Simulation summary

r²SCAN run on W substituting for Ni at the Σ5 (310)[001] symmetric tilt grain boundary in CsCl-type NiAl, one solute atom per 0.78 nm² (remark: not checked against measurements) finished: E_seg,min (from a substitutional site in bulk NiAl, negative if bound) = -1.46 eV
RPBE run on S substituting for Ni at the metastable form of the coincidence interface of NiAl(110) with N-terminated wurtzite AlN(000-1), 0.93 nm² of interface per solute atom, surface cell ratio 8:11, relative rotation 12.4°, residual AlN strain 3.7% / -2.7% (remark: not checked against measurements; an idealized interface, with no sites tried inside the AlN; the clean interface may be only metastable; a lower, rearranged form isn't counted) finished: E_seg,min (from a substitutional site in bulk NiAl, negative if bound) = -2.43 eV
RPBE run on Cl-for-Ni substitution at the coincidence-site-lattice interface of NiAl(110) with O-terminated α-quartz SiO2(0001), 1.74 nm² of interface per solute atom, surface cell ratio 15:8, relative rotation 30°, residual SiO2 strain 2.9% / 0.8% (remark: not checked against measurements; an idealized interface, with no sites tried inside the SiO2; the partner has distorted; the solute relaxes over 1 Å off that site) finished: E_seg,min (from a substitutional site in bulk NiAl, negative if bound) = -4.72 eV
RPBE run on aluminum substituted for nickel at the coincidence-site-lattice (CSL) interface of NiAl(110) and Ru(0001), area per antisite 0.93 nm², commensurate at 8:15 surface cells, twist angle of 30°, in-plane strains of -0.2% and -2.2% in Ru (remark: not checked against measurements; an idealized interface, with no sites tried inside the Ru) finished: E_seg,min (from a substitutional site in bulk NiAl, negative if bound) = -1.41 eV
RPBE run on substitutional S on Al sites at the NiAl(110)/3C-SiC(111) interface (Si-terminated SiC), 1.16 nm² of interface per solute atom, surface cell ratio 10:14, relative rotation 10.9°, residual SiC strain 1.4% / -0.6% (remark: not checked against measurements; an idealized interface, with no sites tried inside the SiC) finished: E_seg,min (from a substitutional site in bulk NiAl, negative if bound) = -1.72 eV
RPBE run on Ni substituting for Al at the coincidence interface of NiAl(110) with bcc Ta(110), area per antisite 0.70 nm², commensurate at 2:3 surface cells, twist angle of 0°, in-plane strains of 0.1% and 0.1% in Ta (remark: not checked against measurements; an idealized interface, with no sites tried inside the Ta) finished: E_seg,min (from a substitutional site in bulk NiAl, negative if bound) = -0.28 eV
r²SCAN run on Al substituting for Ni at the coincidence interface of NiAl(110) with Ta-terminated WC-type TaN(0001), substituting on the most compressed Ni site, one antisite atom per 1.51 nm², matched at 13:20 surface cells, rotated by 16.1°, TaN strained by 1.5% and -0.6% (remark: not checked against measurements; an idealized interface, with no sites tried inside the TaN) finished: solute binding energy relative to a substitutional site in bulk NiAl, negative if bound = 0.16 eV